With DFT-PBEsol, we obtain for the band of the torsion of NH2 bonded to Si (mixed with the wag of NH2 bonded to Si; one mode per cell) at the reacting site after the step N-H* + HfCl4 → N-HfCl3* + HCl on amorphous Si3N4 surface carrying 4.3 × 10¹⁴ NH2/cm² and 4.3 × 10¹⁴ NH/cm² (1.2 nm² supercell) (remark: not checked against measurements; one small patch, and a learned potential made the glass; the product may have lower forms; less sure, as it couples to atoms that were held; rough, from few k-points) an infrared intensity per cell, sum of the two in-plane polarizations of 350 km/mol.
Calculations on randomly placed Mo atoms on Al sites in CuAl2 (space group I4/mcm) (6.2 per 100 lattice sites, or 9% of the Al sites, atoms at rest, averaged over directions) with LDA + Kubo-Greenwood on PBEsol geometries yield a ρ_res of 89.2 μΩ-cm and a residual resistivity per unit defect concentration of 14 μΩ cm per % of sites.
With DFT-PBEsol, we obtain for the band of the wag of CH2 bonded to C and three Mo (one mode per cell) at the reacting site before the step Et* → CH2=CH2* + H* (earlier: Et is adsorbed alone) on bare Mo(110) (1.1 nm² cell) (remark: such values missed their lab check in r2SCAN+rVV10) a band position (harmonic approximation) of 1133 cm-1.
With DFT (r2SCAN), we obtain for zirconium diffusion via vacancies in hexagonal titanium silicon carbide (space group P63/mmc) (substituting for Si, as a complex with a vacant Si site) (remark: this method missed its lab check) an extrinsic diffusion activation energy (fixed vacancy concentration) of 1.15 eV.
With PBEsol on HSE06 geometries, we obtain for substitutional gallium neighboring substitutional tellurium in silicon-I (charge 0, spin 1/2, about C3v symmetry, nucleus: Si with 4 Si at 2.35 to 2.36 Å, 3.65 Å from the atom with the most spin, mean of 6 alike) (remark: the cell is far too small for this state; sensitive to the k-mesh; the isotropic part lacks core polarization) an isotropic ²⁹Si hyperfine parameter A_iso of -8.31 MHz and an anisotropic HF interaction constant b for ²⁹Si (defined by A∥ = a + 2b) of -0.36 MHz.
Calculations on a shorted capacitor of tetragonal (P4mm) PbZr0.5Ti0.5O3 (001) between Ru(0001) electrodes (11 cation planes thick, ending in (Zr,Ti)O2, ordered alloy, hcp Ru strained to fit the film, abrupt single-domain model) with LDA on r2SCAN+rVV10 geometries (remark: the same calculation in HSE06 missed its lab check) yield an electron Schottky barrier height with polarization pointing away from the interface of 0.68 eV, a Schottky barrier for electrons ΦBn (P toward the contact) of 0.42 eV, a hole Schottky barrier height with polarization pointing away from the interface of 1.67 eV and a p-type Schottky barrier with polarisation pointing towards the interface of 1.93 eV.
With RPBE//rev-vdW-DF2, we obtain for the reaction Ru(C2H5)Cp(CO)2* → Ru(C2H5)(CO)2* + (Cp)* on Ru(0001) precovered with 1.3 (Cp) per nm² (1.59 nm² surface supercell) (remark: no saddle, and the path may rise further) an E_max(proposed path) − E(adsorbed reactant) of 0.78 eV and a highest energy on the proposed pathway, relative to the vapor-phase reactant of 0.57 eV.
Calculations on interstitial O in amorphous Ga2O3 (at a site where it rests at charge 0 as a peroxide ion, with O bonded to Ga at 2.14 Å, Ga at 2.16 Å, and O bonded to Ga at 1.84 Å, Fermi level at the conduction band minimum, against ½O2) with HSE06 (relaxed in HSE06) (remark: a learned potential made the glass; not checked against measurements, and a related check on crystals missed; one site in one model; a lower form of another sort isn't counted) yield an E_form, charge state -1 of -0.69 eV.
Calculations on an individual Cu atom on the (110) surface of V with transition-state theory on RPBE with PBEsol's prefactor (remark: the same calculation in r2SCAN+rVV10 missed its lab check on barriers; the slab's magnetism may be an artefact) yield a hopping rate per path in the easiest direction at 25 °C of 9.2e+08 s⁻¹, a hopping rate per path in the easiest direction at 100 °C of 4.1e+09 s⁻¹, a hopping rate per path in the easiest direction at 250 °C of 2.3e+10 s⁻¹ and a hopping rate per path in the easiest direction at 400 °C of 5.8e+10 s⁻¹.
Calculations on the reactant complex of the gas-phase abstraction Ti(N(CH3)2)3Cp + OH → Ti(CH3NCH2)(N(CH3)2)2Cp + H2O (S = 1/2) with r2SCAN-D4//ωB97X-D3(BJ) (remark: not checked against measurements) yield an enthalpy relative to the separated reactants at 298 K of -182.4 kJ mol⁻¹.
With PBEsol on r2SCAN geometries, we obtain for interstitial Ir in densified vitreous SiO2 (Fermi level at the middle of the band gap) (remark: not checked against measurements; the glass is a bond-switching model) a most stable charge state of 0.00 e.
With B3LYP-D4/C-PCM, we obtain for the first transition state (TS1) in the aqueous reaction of H2O with Si(GeH3)(OH)2-GeH3 (SiGe model cluster, Si-Ge bond cleavage) (3 further explicit waters, in pure water, associative path; at this point: Si-O forms) a Si–Ge_LG distance (LG: leaving group) of 2.400 angstrom, an absolute value of the imaginary frequency of 77 cm-1, a forming Si–O bond distance of 2.190 angstrom and a ∠(forming bond, bond to LG) of 81 degrees.
Calculations on an O atom (bonded to 3 In at 2.04 to 2.10 Å) in amorphous In-Ga-O with In:Ga = 2:1 (no defects, quench #8) with DFT (r2SCAN) (remark: such values missed their lab check; a learned potential made the glass) yield a ¹⁷O NMR quadrupolar coupling parameter C_Q of 4.42 MHz and an asymmetry ηQ of the quadrupole coupling tensor of 0.33.
Calculations on a bilayer of GaSe-type GaInS2 (S-Ga-In-S from the bottom) on SnS2 in AbC BccB stacking (sites labeled bottom to top, uppercase for anions and lowercase for cations, strained to the same lattice parameter) with HSE06 on r2SCAN+rVV10 geometries (remark: not checked against measurements) yield a calculated energy gap of 1.68 eV.
With hybrid DFT (HSE06), we obtain for a titanium dopant on a boron site in zinc-blende boron nitride (charge -1, spin 1, about Td symmetry, nucleus: B with 4 N at 1.56 to 1.57 Å, 4.42 Å from the atom with the most spin, mean of 24 alike) a ¹¹B quadrupolar coupling constant CQ of -0.09 MHz and a net spin within the atom's Voronoi cell of 0.001 electrons.
With DFT (r2SCAN), we obtain for Re_Ta substitutional defect in amorphous Cu50Ta50 (site average) (remark: a learned potential made the glass) a Bader charge of Re of -0.99 e, a Bader volume of Re of 19.9 Å^3, a magnetic moment of the rhenium atom, m(Re) of 0 Bohr magnetons and a nearest-neighbour distance from Re of 2.52 angstrom.
Calculations on the aqueous scission of the Si-C bond in Si(OH)F2-CH2SiH3, modelling SiC or SiCO, by a pair of HF molecules (3 more waters included explicitly, 1 mol dm⁻³ etchant with its components already associated, proceeds associatively) with LC-ωPBE-D3(BJ)/SMD//B3LYP-D4 (remark: this method missed its lab check; the change with temperature is unreliable; B3LYP-D4 and ωB97M-V disagree, so the saddle may be misplaced) yield a log10 of the per-bond transition state theory rate in s⁻¹ at 80 °C with 1 M preformed etchant complex of -9.7.
Calculations on the reaction OH(surface) + HBr(g) → Br(surface) + H2O(g) on AlN(10-10), with one OH on each top Al and one H on each top N, after replacing 4.3 OH per nm² by Br (0.93 nm² cell) with rev-vdW-DF2//r2SCAN+rVV10 (remark: not checked against measurements; the starting surface has a lower form) yield a mean reaction energy between zero coverage and this coverage of 0.02 eV and an interval-averaged reaction energy (coverage from 2.2/nm² to the current coverage) of 0.14 eV.
Calculations on a gallium dopant on a hafnium site neighboring a lanthanum dopant on a hafnium site in HZO (space group Pc) (polar orthorhombic phase, Hf and Zr in alternate (001) planes, charge -1, spin 1/2, about C1 symmetry, nucleus: Zr with 7 O at 2.05 to 2.32 Å, 2.15 Å from the atom with the most spin) with DD-PBE0 on HSE06 geometries (remark: this charge is never the stable one; the isotropic part is numerically unsure by about 3 MHz; the isotropic part lacks core polarization) yield an a_iso(⁹¹Zr) of -7.04 MHz.
With PBEsol ΔSCF on r2SCAN+rVV10 geometries, we obtain for a C atom (in C5H4N; bonded to H, N and C) of reacted pyridine (split into C5H4N (on O and Pt) and H (on Pt)) on Pt(111) slab with a p(2×2) array of O adatoms in threefold fcc positions (¼ monolayer) (adsorbed at a surface density of 0.94 × 10¹⁴ per cm²) (remark: its lab check passed, but had no case like this; other products may be lower) a binding energy of the C 1s photoemission line (zero at the Fermi level, calibrated using one measured line) of 284.66 eV.
With ωB97X-D3(BJ), we obtain for the reactant complex of the gas-phase abstraction Cu(iPr-amd) + O → Cu(CH3CH(CH3)NC(CH2)NCH(CH3)CH3) + OH (triplet; iPr-amd: N,N'-diisopropylacetamidinate) an entropy relative to the separated reactants at 298 K and 1 bar of -111.6 J/(mol K), a length of the additional Cu-O bond between the two reactants of 1.76 angstrom, a Mayer bond index of the additional Cu–O bond joining the two reactants of 1.12, a Σq_Hirshfeld (atoms of reactant 1) of 0.36 e and a net spin population on the first reactant fragment of 0.86.
Calculations on Si:MgZnO2 (Pmc2₁) at [Si] = 6.6×10²⁰ cm⁻³, i.e. 3.12% of the Mg sites (neutral dopants arranged periodically in an ordered alloy, fixed undoped r2SCAN cell, without spin-orbit interaction) with DFT (r2SCAN) (remark: not checked against measurements; the Fermi level is uncertain) yield an EF − EC of 1.099 eV.
With ωB97X-D3(BJ), we obtain for the transition state of the gas-phase protolysis Rh(EtCp)(cod) + CH3OH → Rh(CH3O)(cod) + EtCpH (singlet path; EtCpH: 1-ethylcyclopentadiene, cod: 1,5-cyclooctadiene) an absolute value of the imaginary frequency of 678 cm-1 and a Σq_Hirshfeld (atoms of reactant 1) of 0.12 e.
With PBE0-D3(BJ)//ωB97X-D3(BJ), we obtain for the post-reactive complex in the gas-phase reaction of IrF6 with CH3SH to give Ir(CH3S)F5 and HF (quartet spin state) (remark: not checked against measurements; strong spin-orbit coupling is left out) an enthalpy relative to the separated reactants at 298 K of -154.7 kJ mol⁻¹.
With HSE06 on r2SCAN geometries, we obtain for a Zn atom (bonded to 4 O at 1.92 to 2.02 Å) in amorphous InGaZnO_x (In/Ga/Zn molar ratio 2/1/3) (no defects, quench #3) (remark: such values missed their lab check; a learned potential made the glass) an electric quadrupole interaction constant C_Q(⁶⁷Zn) of 17.9 MHz.
With DFT (r2SCAN), we obtain for an O atom (bonded to 4 In; 3.76 Å from the defect) at interstitial H (charge +1; as a hydroxyl; nearest metals In at 2.4 Å, In at 2.7 Å, In at 2.7 Å, In at 2.8 Å and In at 2.8 Å) in amorphous In2O3 (remark: not checked against measurements; a learned potential made the glass; without the cell's charged background, about 0.2 eV higher per unit of positive charge; with the core hole its sign may differ) an O 1s BE shift (initial state only) vs. mean O BE of the defect-free film of 0.07 eV and an initial-state O 1s core-level binding energy shift relative to the same atom in the defect-free structure of 0.13 eV.
With harmonic transition-state theory on r2SCAN+rVV10//rev-vdW-DF2, we obtain for the reaction Al(iPr-amd)(CH3)2* → Al(CH3)2* + iPr-amd* on Co(0001) (iPr-amd: N,N'-diisopropylacetamidinate) (remark: the same calculation in rev-vdW-DF2 missed its lab check on barriers; its magnetic state may differ from rev-vdW-DF2's; the barrier may be far too high, as the path may not begin at the reactant's lowest pose; only an estimate, as no saddle converged) a log10 of the forward rate constant in s⁻¹ at 200 °C of -2.0, a log10 of the forward rate constant in s⁻¹ at 300 °C of 0.0, a log10 of the forward rate constant in s⁻¹ at 400 °C of 1.5, a log10 of the reverse rate constant in s⁻¹ at 300 °C, per site at unit coverages of -1.9 and a log10 of the reactive sticking coefficient at 300 °C of -7.3.
Calculations on Al-site In near the a-Al2O3/a-InGa3Zn2O8 interface (z = 2.3 Å into a-Al2O3 (z = 0 at interface 2), bonding neighbors: 4 O) with TASK (remark: one site in one model; involves a charge at which the stack's own anions bond to each other; the same calculation in HSE06 missed its lab check) yield an effective correlation energy U for defect charge q = +1 of -0.21 eV.
Calculations on the band of the Hf-Cl stretch of Cl bonded to Hf (the lower in wavenumber of 2 such; one mode per cell) at the reacting site after the step O-HfCl3* + H2O → O-HfCl2(OH)* + HCl (earlier: HfCl4 binds at O-H and loses Cl as HCl) on a-HfO2 terminated by OH at an areal density of 6.7 nm⁻² (1.2 nm² supercell) with r2SCAN+rVV10 (remark: one small patch, and a learned potential made the glass; the product may have lower forms) yield an average bond length for the stretching mode of 2.427 angstrom and a Cartesian interatomic force constant along the bond of 8.7 eV/Å².
Calculations on gaseous HfCp2(OH) (name: bis(cyclopentadienyl)(hydroxo)hafnium) with binary-encounter-Bethe (BEB) theory on G0W0 levels//ωB97X-D3(BJ) (remark: not checked against measurements) yield a σ_ion (total, electron impact, 50 eV) of 30.8 Å², a σ_ion (total, electron impact, 70 eV) of 32.1 Å², a σ_ion (total, electron impact, 100 eV) of 30.9 Å², a σ_ion (total, electron impact, 200 eV) of 24.3 Å², a σ_ion (total, electron impact, 500 eV) of 14.2 Å² and a σ_ion (total, electron impact, 1000 eV) of 8.57 Å².
With PBEsol on r2SCAN geometries, we obtain for titanium impurity atoms dissolved in trigonal tantalum hemicarbide (space group P-3m1) (chemical-potential range limited by precipitation of the pure elements or by vacancies forming spontaneously, without other compounds as competing phases) (remark: the same calculation in r2SCAN missed its lab check) an equilibrium activation energy Q for diffusion via Ta vacancies in the Ta-rich limit, measured from its lowest-energy site of 8.90 eV and a C-rich equilibrium activation enthalpy of diffusion via V_Ta, with its most stable site as the zero of energy of 7.90 eV.
With transition-state theory with Eckart tunneling on PBE0-D3(BJ)//ωB97X-D3(BJ), we obtain for the vapor-phase conversion of TiF4 and BBr3 into TiBrF3 and BBr2F by exchange of ligands (remark: not checked against measurements) a log₁₀ of the second-order rate constant (cm³ molecule⁻¹ s⁻¹) in the infinite-pressure limit at 100 °C of -16.8, a log₁₀ of the second-order rate constant (cm³ molecule⁻¹ s⁻¹) in the infinite-pressure limit at 200 °C of -16.2, a log₁₀ of the second-order rate constant (cm³ molecule⁻¹ s⁻¹) in the infinite-pressure limit at 300 °C of -15.7 and a log₁₀ of the second-order rate constant (cm³ molecule⁻¹ s⁻¹) in the infinite-pressure limit at 400 °C of -15.4.